First-principles data

## m-hafnium oxide, Ni(i), charge -1, spin 1/2, about C1 symmetry, nucleus: Ni with 3 O at 1.94 to 2.14 Å and 5 Hf at 2.56 to 2.71 Å, part of the defect and with the most spin
DD-PBE0 on HSE06 geometries results
remark: not checked against measurements; this charge is never the stable one
⁶¹Ni quadrupole coupling constant: 35.3 MHz